Computed values

[DFT (PBEsol)] In2Ga3AlN6 (space group P3m1, no. 156), C substituting for N (site 3 of 6), substitution level 1/24 (remark: doubtful): substitutional energy = 3.2 eV
[MACE-MPA-0+D3(BJ) (machine-learned potential)] YScAlN3 (space group P3m1, no. 156), S substituting for N (next to 3 Sc and 3 Y), substitution level 1/12: substitutional energy = 1.0 eV
[PET-OMat-S (machine-learned potential)] HfSnSi2O8 (space group I-4m2, no. 119), Sb substituting for Sn, substitution level 1/4: substitutional energy = 1.6 eV
[WC] Pt5CdAs (space group P4/mmm), P substituting for As, 1 in 4 (remark: doubtful: it includes the strain energy of another functional's geometry): substitutional energy = -1.0 eV
[PET-OMat-S (machine-learned potential)] half-Heusler MnCoTe, Ni substituting for Co, substitution level 1/8: substitutional energy = 0.0 eV
[DFT (PBEsol)] TiTaCN (space group R3m, no. 160), Nb substituting for Ta, substitution level 1/7: substitutional energy = 0.0 eV
[PET-OMat-S (machine-learned potential)] InAl3O6 (space group R3, no. 146), Ce substituting for Al (site 3 of 3), substitution level 1/12: substitutional energy = 1.7 eV
[PET-OMat-S (machine-learned potential)] GeSiO4 (space group I-4, no. 82), Sb substituting for Ge, substitution level 1/5: substitutional energy = 2.3 eV
[DFT (PBE)] NbSiC2 (space group P3m1, no. 156), N substituting for C (site 1 of 6), substitution level 1/18: substitutional energy = -1.2 eV
[PBE+D3] zincblende CdTe (space group F-43m, no. 216), Bi substituting for Te, substitution level 1/16: substitutional energy = 2.0 eV
[DFT-LDA] Ca4GeN4 (space group P21/c), Pb substituting for Ge, 1 in 4 (remark: doubtful: it includes the strain energy of another functional's geometry): substitutional energy = 3.2 eV
[PET-OMat-S (machine-learned potential)] sperrylite (PtAs2), Ir substituting for Pt, substitution level 1/8: substitutional energy = 0.2 eV